Calculated properties

Q: What does HISS give for the (100) surface of Zr2PdSi2 [Immm] (5.7 Å film)?
A: The density of states within about 0.2 eV of the Fermi level is 0.453 states/eV per atom.